DFT results

At the r²SCAN with HSE06 band edges level, the InGaP₂(110)/PdIn interface (remark: this method failed a lab check: a barrier's change between two contacts on one III–V crystal; this method failed a lab check: a barrier's change between two nitrides or other such compounds on Si or Ge) shows a ΦBn of 0.99 eV and a ΦBp of 0.74 eV.
At the r²SCAN+rVV10 level, Y₅Si₃(0001) (P6₃/mcm) grown on KNdS₂(0001) (R3̄m) (remark: this method failed a lab check: work of separation) shows a separation work of 1.15 J/m^2.
At the r²SCAN+rVV10 level, YOF(0001) (R3̄m) grown on PdF₄(110) (Fdd2) shows a separation work of 0.41 J/m^2, a shortest distance across the interface of 2.29 Å and an interface dipole of -1.80 eV.
According to HSE06+SOC, the Al₀.₅Ga₀.₅As/Hg₀.₁₈₇₅Zn₀.₈₁₂₅S₀.₃₇₅Se₀.₆₂₅ interface, pseudomorphic on Ge(110) (remark: this method failed a lab check: barrier for electrons) has a conduction-band edge of Hg₀.₁₈₇₅Zn₀.₈₁₂₅S₀.₃₇₅Se₀.₆₂₅ above that of Al₀.₅Ga₀.₅As of -0.790 eV.
According to r²SCAN+rVV10, Pbam Ru5Si3(010) on P4/nmm PaAs2(001) has a separation work of 2.75 J/m^2, a shortest distance across the interface of 2.47 Å and a junction contact potential of 0.01 eV.
According to r²SCAN+rVV10 with HSE06 band edges, InP(111)B (F4̄3m) on an InSe(0001) (P6₃/mmc) substrate has a valence-band edge of InP above that of InSe of 1.10 eV and a conduction-band edge of InP above that of InSe of 1.36 eV.
At the r²SCAN+rVV10 level, GeTe(112̄0) (R3m) grown on LiZnN(110) (F4̄3m) shows a separation work of 1.13 J/m^2, a shortest distance across the interface of 1.85 Å and an interface dipole of 1.49 eV.
At the r²SCAN+rVV10 level, P63/mmc Tm(10-10) on I41/a CaMoO4(001) shows a shortest distance across the interface of 2.12 Å and an interface dipole of -0.43 eV.
At the r²SCAN+rVV10 with HSE06 band edges level, SnSb₂Te₄(0001) (R3̄m) on a NiTiO₃(0001) (R3̄) substrate shows a valence-band edge of SnSb₂Te₄ above that of NiTiO₃ of 1.30 eV and a conduction-band edge of SnSb₂Te₄ above that of NiTiO₃ of -2.65 eV.
According to r²SCAN+rVV10, CaSnO₃(101̄4) (R3̄) grown on SiGe(110) (F4̄3m) has a separation work of 2.09 J/m^2, a shortest distance across the interface of 1.67 Å and an interface dipole of -0.83 eV.
At the r²SCAN+rVV10 level, ScF₃(110) (Pm3̄m) grown on InP(110) (F4̄3m) shows a separation work of 0.86 J/m^2, a shortest distance across the interface of 2.23 Å and an interface dipole of 1.83 eV.
According to r²SCAN with HSE06 band edges, the AlGaAs₂(110)/Li interface (remark: this method failed a lab check: a barrier's change between two contacts on one III–V crystal; this method failed a lab check: a barrier's change between two nitrides or other such compounds on Si or Ge) has a ΦBn of 0.17 eV and a ΦBp of 1.57 eV.